NiAl (space group Pm-3m), in tension along [221], other stresses relaxed / r²SCAN / interatomic distance of the most elongated Ni-Al neighbor pair at 0% strain in tension: 2.477 Å / interatomic distance of the most elongated Ni-Al neighbor pair at 1% strain in tension: 2.497 Å / interatomic distance of the most elongated Ni-Al neighbor pair at 2.5% strain in tension: 2.527 Å / interatomic distance of the most elongated Ni-Al neighbor pair at 5% strain in tension: 2.579 Å / interatomic distance of the most elongated Ni-Al neighbor pair at 7.5% strain in tension: 2.633 Å